Computed values

When an m-Hf0.5Zr0.5O2 (111) slab in vacuum (P21/c, 3 cation layers) (49 Å² in-plane cell with alternate Hf and Zr layers, 4 O replaced by 4 × 2 F at each of the two surfaces) is calculated with r2SCAN+rVV10 (remark: not checked against measurements; the k-mesh can miss a band edge), the electron affinity (from the bulk band edge, mean of both faces) is 5.67 eV.
We ran PBEsol ΔSCF on r2SCAN+rVV10 geometries on a Cl atom (in Cl3Hf; bonded to Hf; one of 3 alike) of the adsorbed product of the step O-H* + HfCl4 → O-HfCl3* + HCl on α-quartz SiO2(0001) with 9.7 geminal silanols per nm² (coverage 0.70 per nm²) (remark: not checked against measurements; the product may have lower forms) and found that its core-level Cl 2p3/2 binding-energy shift (relative to Cl bonded to Hf in gaseous HfCl4) is -1.33 eV.
We ran rev-vdW-DF2 on CH3CN(ads) on Co(0001) and found that its zero-point energy change on adsorption is 0.02 eV, its net Bader charge on the adsorbate is -0.80 e, its work function change on adsorption (one adsorbate per 0.85 nm²) is -0.58 eV and its highest harmonic wavenumber of the adsorbate is 3031 cm-1.
When a Si atom (in Cl2HSi; bonded to H and 2 Cl, and to Si of the surface) of reacted SiHCl3 (split into Cl2HSi (on Si and Ti) and Cl (on Ti)) on bare C54-phase TiSi2(001) (coverage 0.64 × 10¹⁴ cm⁻²) is calculated with PBEsol ΔSCF on r2SCAN+rVV10 geometries (remark: its lab check passed, but had no case like this; the thin slab distorts; the surface is metastable, as it has a lower form; other products may be lower), the core-level Si 2p3/2 binding energy (from the Fermi level, calibrated to one measured line) is 101.60 eV and the core-level Si 2p3/2 binding-energy shift (relative to the substrate's own line) is 2.44 eV.
We ran r2SCAN meta-GGA on C at the O position (C_O) in m-hafnium oxide (O sublattice position coordinated by 3 Hf atoms, mean separation 2.08 Å, total spin magnetization 1 μB (charge state +1), 0 μB (charge state 0), metastable state of the 0 defect) (remark: it has rearranged away from the named sites; one charge is never the lowest (negative U); the carrier changes its orbital on the way; the host also self-traps holes; from an extrapolated curve; such barriers missed their lab check, and real ones can be far lower) and found that its classical capture barrier from the configuration-coordinate curves (hole capture at charge 0) is 0.43 eV.
When SiI3CH2CHCH2 adsorbed on Ni/Si-terminated NiSi(111) is calculated with r2SCAN+rVV10//rev-vdW-DF2 (remark: the same calculation in rev-vdW-DF2 missed its lab check on binding energies), the harmonic free energy of adsorption at 10 Pa (200 °C) is -0.53 eV, the harmonic free energy of adsorption at 10 Pa (300 °C) is -0.20 eV and the harmonic free energy of adsorption at 10 Pa (400 °C) is 0.13 eV.
We ran ωB97M-V//ωB97X-D3(BJ) on gaseous BHBr2 (name: dibromoborane) and found that its change in the cation's energy on relaxing from the neutral's geometry is -0.40 eV and its change in the anion's energy on relaxing from the neutral's geometry is -0.35 eV.
We ran r2SCAN meta-GGA on Cu on Zr's site in amorphous Zr41Si11N48 (mean over sites) (remark: not checked against measurements; a learned potential made the glass; other atoms move most in some hops; some hops don't start from their lowest state; some hops differ from the host atom's; only 2 sites gave a value; sites were chosen for an easy hop of the host's atom) and found that its activation energy of the vacancy hop relative to Zr's own (barrier difference less binding) is -1.38 eV.
When Ag at the Σ5 (001) twist boundary in face-centred cubic Cu (one solute per 0.64 nm² of boundary area) is calculated with r2SCAN meta-GGA (remark: this method missed its lab check), the segregation energy from a substitutional site in bulk Cu (negative if bound) (most stable site) is -0.52 eV.
We ran optB88-vdW//r2SCAN+rVV10 on the reaction [CH3O]* + Ru(EtCp)2 → EtCp* + [CH3O]Ru(EtCp) (Ru(EtCp)2 = bis(ethylcyclopentadienyl)ruthenium) at a full inhibitor layer of trimethoxy(phenyl)silane (bound by SiPh(OMe)3 → SiC8H11O2* + CH3O*; 1.1 per nm²) on clean (100) surface of TiN (1.78 nm² surface unit cell) (remark: not checked against measurements) and found that its reaction energy (from the separated reactants to the separated products) is 3.33 eV.
When the vacancy–vacancy complex (v_Ga–v_O) in monoclinic gallium oxide (global-minimum configuration found for each charge state) is calculated with r2SCAN meta-GGA (remark: not checked against measurements), the lowest principal value of the elastic dipole (positive if it expands the crystal) (charge -1, Fermi level at the valence band top) is -12.6 eV, the middle principal value of the elastic dipole (positive if it expands the crystal) (charge -1, Fermi level at the valence band top) is 1.4 eV and the highest principal value of the elastic dipole (positive if it expands the crystal) (charge -1, Fermi level at the valence band top) is 5.2 eV.
We ran optB88-vdW//rev-vdW-DF2 on the reaction 5 MoO2Br2(g) + 8 SiCl4(g) + 21 H2(g) → Mo5Si3(s) + 5 SiBr2Cl2(g) + 22 HCl(g) + 10 H2O(g) (remark: this method missed its lab check, putting depositions too far uphill) and found that its electronic reaction energy is 12.12 eV, its reaction free energy with each gas at 1 bar (200 °C) is 10.44 eV, its reaction free energy with each gas at 1 bar (300 °C) is 9.70 eV and its reaction free energy with each gas at 1 bar (400 °C) is 9.00 eV.
When gaseous InH3(PMe3)⁻ (doublet, in loosely held pieces, anion of: trihydrido(trimethylphosphine)indium) is calculated with ωB97X-D3(BJ) (remark: the ion is at best metastable), the zero-point energy is 3.527 eV.
We ran ωB97M-V//ωB97X-D3(BJ) on removal of one neutral hydrogen atom from SnH2(CF3)⁺ in vacuum to leave SnH(CF3)⁺ (remark: not checked against measurements) and found that its dissociation energy at 0 K is 2.88 eV.
We ran rev-vdW-DF2 on the reaction Mo(NH2)I3* → MoI3* + NH2* on Mo/N-terminated β-Mo2N(001) (remark: this method puts whole depositions too far uphill; the program warned about an electronic state; close to its periodic image, so may depend on the cell's size) and found that its reaction energy (each species adsorbed separately) is 0.87 eV.
When the adsorbed product of the step O-H* + Sn(NMe2)4 → O-Sn(NMe2)3* + HNMe2 on hydroxylated w-ZnO(0001) with a bridging OH coverage of 5.6 nm⁻² (coverage 0.92 × 10¹⁴ cm⁻²) is calculated with r2SCAN on r2SCAN+rVV10 geometries (remark: the slab has an unscreened polarization field; the product may have lower forms), the shift of the vacuum level by the adsorbate (relative to the adsorbate-free surface) is 1.10 eV.